intermetallic La8CoRuPt2 [P2/m] | DFT (r2SCAN) | plasma frequency: 2.46 eV | rms Fermi velocity: 3.16 ×10⁵ m/s | resistivity times mean free path: 27.3 ×10⁻¹⁶ Ω m² | lowest plasma frequency: 2.16 eV | highest plasma frequency: 2.94 eV | resistivity times mean free path along best axis: 19.4 ×10⁻¹⁶ Ω m²